DFT results

compound  system  method  remark  ΔE_rxn (separated reactants → adsorbed products) [eV]
clean Pt(111)  reaction Hf(NMe2)4 → C8H23HfN4* + H* (by C-H scission; Hf(NMe2)4 = tetrakis(dimethylamido)hafnium) at a full inhibitor layer of butanethiol (bound by BuSH → C4H9S* + ½ H2; 5.4 per nm²), 1.67 nm² surface unit cell  r2SCAN+rVV10  not checked against measurements; a product has no bond to the surface, and might desorb; a surface atom is drawn up, over an unknown barrier  1.30